Computed values

Q: What does r2SCAN give for barium orthosilicate (space group Pnma, orthorhombic)?
A: The energy above hull is 104 meV/atom, the cohesive energy is 6.03 eV/atom and the density is 4.65 g/cm³.
Experiment gives it a density of 5.4 g/cm³.

Q: What does HSE06+SOC give for valence-band holes in Y₂Si₃O₃N₄ melilite?
A: The Seebeck coefficient at 600 K (doping 1e+18 per cm³) is 662 μV/K, the Seebeck coefficient at 600 K (doping 1e+19 per cm³) is 464 μV/K, the Seebeck coefficient at 600 K (doping 1e+20 per cm³) is 271 μV/K and the Seebeck coefficient at 600 K (doping 1e+21 per cm³) is 104 μV/K.

Task: estimate the r2SCAN+U result for Mg₅NiO₆ (space group C2/m, monoclinic).
Answer: highest phonon frequency 685 cm-1, highest longitudinal phonon frequency at gamma 682 cm-1, mean phonon frequency 390 cm-1, Debye temperature of the mean phonon frequency 748 K, widest phonon gap 0 cm-1 and zero point energy 72.5 meV/atom

Task: estimate the r2SCAN result for Sr3SbBO3 (space group P63/mmc).
Answer: calculated least direct gap with spin-orbit coupling 2.54 eV

Task: estimate the r2SCAN+rVV10 result for monoclinic indium monoselenide (remark: without LO-TO splitting).
Answer: highest zone-center phonon frequency 220 cm⁻¹
When InSe (γ (3R), R3m) is measured, the highest zone-centre phonon is 225 cm⁻¹ (single crystal, A1 nonpolar mode, Raman scattering).

Task: estimate the r2SCAN result for Cu2AuInS4 (space group I-42m).
Answer: mean phonon frequency (Cu) 136 cm-1, mean phonon frequency (Au) 52 cm-1, mean phonon frequency (In) 117 cm-1 and mean phonon frequency (S) 256 cm-1

Task: estimate the r2SCAN result for NaSr2AlP3 (space group C2/m).
Answer: vibrational free energy (50 K) 36 meV/atom, vibrational free energy (100 K) 32 meV/atom, vibrational free energy (200 K) 15 meV/atom, vibrational free energy (298 K) -13 meV/atom, vibrational free energy (600 K) -139 meV/atom and vibrational free energy (1000 K) -366 meV/atom

Task: estimate the r2SCAN+rVV10 result for BaSrMgAsP (space group Cmc2₁, orthorhombic).
Answer: calculated non-polar reference's band gap 0.46 eV

Task: estimate the r2SCAN result for AgTaWO₆ (space group R3, rhombohedral).
Answer: strongest Raman line 209 cm-1, strongest Raman line percent of area 23, strongest Raman line efficiency 4500 ×10⁻⁹ per cm per sr, total Raman efficiency 19000 ×10⁻⁹ per cm per sr and mean electronic permittivity 5.71

Task: estimate the r2SCAN result for TiFeCoAl (space group F4̄3m, cubic) (remark: without LO-TO splitting).
Answer: highest zone-center phonon frequency 366 cm⁻¹

Task: estimate the r2SCAN result for LiGaRh₄O₈ (space group F4̄3m, cubic) (remark: signs depend on the cell's orientation).
Answer: piezoelectric strain coefficient (d14) -0.7 pC/N

Task: estimate the r2SCAN+rVV10 result for WMoSe₂S₂ (space group P3m1, trigonal).
Answer: mean on site force constant (W) 405 N/m, mean on site force constant (Mo) 384 N/m, mean on site force constant (Se) 208 N/m and mean on site force constant (S) 206 N/m